crystal	symmetry	case	method	remark	result
ZrO2(001) (monoclinic, hydroxylated, bridging OH at 7.5 nm⁻²)	-	surface Zr atom (bonded to 6 O, and to O of the adsorbate; 1.1 Å below the adsorbate-free surface's top heavy atom) beside the adsorbed product of the step O-H* + MoO2Cl2 → O-MoO2Cl* + HCl, areal coverage of 0.93 per square nanometer	r2SCAN on r2SCAN+rVV10 geometries	the product may have lower forms	ground-state QTAIM charge of Zr 2.66 e; net Bader charge of the core-ionized zirconium atom, core-hole charge included 2.72 e
ordered Hf0.5Zr0.5O2	Pc, no. 7	oxygen vacancy defect adjacent to a substitutional carbon impurity at the oxygen site, polar orthorhombic phase, Hf and Zr in alternate (001) planes, charge 0, on the O site with 2 Zr at 2.03 to 2.16 Å and 1 Hf at 2.13 Å and the O site with 2 Zr at 2.04 to 2.16 Å and 1 Hf at 2.13 Å, atom: Zr with 1 C at 2.11 Å and 5 O at 2.12 to 2.22 Å, 2.1 Å from the defect	r²SCAN	-	Zr Bader charge q (ground state) 2.44 e; Zr Bader charge variation ΔQ with respect to the perfect lattice -0.23 e
H_fcc/Ru(0001) at θ_H = 1	-	Zr atom (in C11H24N3Zr, which has no bond to the surface; bonded to 3 N and 5 C) of reacted ZrCp(NMe2)3 (turned into C11H24N3Zr (with H from the slab, with no bond to the surface)), areal coverage of 0.99 per square nanometer	r2SCAN on r2SCAN+rVV10 geometries	other products may be lower; a charge-transfer final state, so the main line may lie higher	net Bader charge of the core-ionized zirconium atom, core-hole charge included 1.96 e; adsorbate's uptake of Bader electrons in response to core ionisation (overstates the charge transfer) 0.91
ZrSiO4	I41/amd	vacancy of O next to a vacancy of Zr, charge -2, atom: Zr with 7 O at 1.98 to 2.44 Å, 2.3 Å from the defect	r²SCAN	-	Zr Bader charge q (ground state) 2.73 e; Zr Bader charge variation ΔQ with respect to the perfect lattice -0.02 e
bare β-Si3N4 (0001) surface	-	Zr atom (bonded to 4 Cl, and to 3 N of the surface) of intact adsorbed ZrCl4, areal coverage of 0.67 per square nanometer	r2SCAN on r2SCAN+rVV10 geometries	the surface is metastable, as it has a lower form	ground-state QTAIM charge of Zr 2.41 e
one zirconium atom on an unsupported 1H-phase MoS2 monolayer with one sulfur vacancy on the upper side	-	adatom binding site reached from the lower side	r2SCAN+rVV10	-	q_Bader(Zr) 1.40 e; Hirshfeld-partitioned spin magnetization on Zr 1.56 μ_B; total spin moment M_tot 4 μ_B; minimum Zr–S distance 2.47 angstrom; minimum Zr–Mo distance 3.11 angstrom
single Zr atom on suspended single-layer 1T-PtSe2 with one V_Se in the top face	-	adatom binding site reached from the lower side	r2SCAN+rVV10	-	q_Bader(Zr) 1.71 e; Hirshfeld-partitioned spin magnetization on Zr 0.01 μ_B; total spin moment M_tot 2 μ_B; minimum Zr–Se distance 2.45 angstrom; minimum Zr–Pt distance 3.02 angstrom
bare α-Al2O3(0001)	-	Zr atom (in C6H18N3Zr; bonded to 3 N, and to 3 O of the surface) of reacted ZrCp(NMe2)3 (split into C6H18N3Zr (on Al and O) and C5H5 (on Al)), coverage 0.73 per nm²	r2SCAN on r2SCAN+rVV10 geometries	other products may be lower	ground-state QTAIM charge of Zr 2.50 e
amorphous HfO2 with 6.7 OH per nm²	-	Zr atom (bonded to 3 N and 5 C, and to O of the surface) of intact adsorbed ZrCp(NMe2)3, coverage 0.84 per nm²	r2SCAN on r2SCAN+rVV10 geometries	one small patch, and a learned potential made the glass; a bond of the surface opens	ground-state QTAIM charge of Zr 2.36 e; net Bader charge of the core-ionized zirconium atom, core-hole charge included 2.24 e; adsorbate's uptake of Bader electrons in response to core ionisation (overstates the charge transfer) 0.17
amorphous ZrO2 between TiN(001) electrodes	-	Zr atom (bonded to 7 O at 2.00 to 2.48 Å; 3.0 Å into the amorphous ZrO2 from the electrode's outer plane) in a stack	r²SCAN	one small model of the interface; the stack has a lower, rebuilt form	ground-state QTAIM charge of Zr 2.66 e; core-hole-induced increase in on-site electron occupation for bands within about 1 eV of E_F 0.77
Si(100)-(2×1):H,OH with one of each on every dimer and all OH along the same edge of the row	-	Zr atom (in C8H25N4Zr; bonded to 4 N, and to O of the surface) of reacted Zr(NMe2)4 (turned into C8H25N4Zr (with H from the slab, on O)), areal coverage of 0.85 per square nanometer	r2SCAN on r2SCAN+rVV10 geometries	other products may be lower; less sure, as electrons probably drifted into a level that the hole pulls down	net Bader charge of the core-ionized zirconium atom, core-hole charge included 2.38 e; adsorbate's uptake of Bader electrons in response to core ionisation (overstates the charge transfer) 0.28
pristine am-InGaZnO4 surface	-	Zr atom (bonded to 3 N and 5 C, and to O of the surface) of intact adsorbed ZrCp(NMe2)3, areal coverage of 0.86 per square nanometer	r2SCAN on r2SCAN+rVV10 geometries	one small patch, and a learned potential made the glass; at best metastable, as a reacted form is lower	ground-state QTAIM charge of Zr 2.35 e; net Bader charge of the core-ionized zirconium atom, core-hole charge included 2.21 e; adsorbate's uptake of Bader electrons in response to core ionisation (overstates the charge transfer) 0.26